{"compound": "bare Ru(0001)", "system": "reaction RuO4 → RuO3* + O* at a full inhibitor layer of 1-octanethiol (bound by OctSH → C8H17S* + ½ H2; 5.7 per nm²), less one molecule per cell,, 1.57 nm² cell", "method": "optB88-vdW//r2SCAN+rVV10", "remark": "not checked against measurements; from a constrained structure, not a true saddle; the reference layer relaxed to a lower form", "ΔE‡ relative to the separated reactants [eV]": -3.89, "change in transition-state energy due to the inhibitor (inhibited − uninhibited, most favorable site on each) [eV]": 0.67}
{"compound": "amorphous Ta2O5 with 4.7 OH per nm², carrying the product of O-H* + MoO2(acac)2 → O-MoO2(acac)* + Hacac", "system": "reaction MoO2(acac)* + H2 → MoHO2* + Hacac, 1.27 nm² cell", "method": "r2SCAN+rVV10", "remark": "not checked against measurements; one patch of a glass that a learned potential made; the precursor's own reaction is doubtful; the reference surface relaxed to a lower form; the slab has a lower form", "activation energy from the adsorbed state [eV]": 1.40, "ΔE‡ relative to the separated reactants [eV]": 1.28, "final-state energy with products adsorbed, relative to reactants at infinite separation [eV]": 0.08, "reaction energy to the fully separated products, referenced to the separated reactants [eV]": 1.75, "product desorption energy [eV]": 1.67}